First-principles data

Sn3Si2Ge in Imm2, -1% biaxial strain in the (001) plane | GFN1-xTB (tight binding) (remark: without LO-TO splitting) | highest Γ-point phonon frequency 398 cm-1
Rh3CoGa2 in P-3m1 | HSE (remark: without LO-TO splitting) | highest Γ-point phonon frequency 245 cm-1